DFT results

cobalt (P63/mmc, #194), (0001) cleavage through a layer of substitutional As on Co sites, 4.78 As atoms/nm² (1 per 4 primitive surface cells), charge-neutral supercell, cleaved between atomic layers 1.98 Å apart
functional: r2SCAN+rVV10 on rescaled PBEsol geometries
remark: the same calculation in PBEsol missed its lab check
change in the relaxed work of separation per As atom (its segregation energy from the crystal to the new surface, negative if it embrittles): -1.56 eV
relative change in the relaxed work of separation (from the pure crystal's): -23.3 %